Calculated properties

r²SCAN+rVV10 on rescaled r²SCAN geometries run on ditantalum nitride in #162, B bound to the Ta vacancy, B adjacent to 5 Ta and 2 N (remark: not checked against measurements; the lowest interstitial has a host atom off its site, which may take a high barrier to reach; in the undisturbed crystal it would dissolve less, bind to vacancies more strongly and perhaps move faster; a site further from the vacancy may bind it more) finished: binding energy Eb between the vacancy and the B interstitial (zero-point vibrations omitted, positive if binding is favourable) = 0.03 eV, B–vacancy binding energy (relative to interstitial B, positive for attraction, with r2SCAN ZPE correction) = 0.05 eV